When the etch step (*O)2Si(OH)2 + HCl(g) + H2O(g) → (*O)2SiCl(OH) + H2O(g) + H2O(g) (HCl replacing OH, with H2O as the proton's relay) on α-quartz SiO2(0001) with 9.7 geminal silanols per nm² (1.44 nm² cell) is calculated with r2SCAN+rVV10, the bond distance of the new Si–Cl bond in the final state is 2.05 Å.